Computed values

With r2SCAN meta-GGA, we obtain for ScRhO3 in No. 63 a mean atoms-in-molecules (AIM) basin volume for Sc of 8.2 Å3, a mean atoms-in-molecules (AIM) basin volume for Rh of 11.6 Å3 and a mean atoms-in-molecules (AIM) basin volume for O of 10.2 Å3.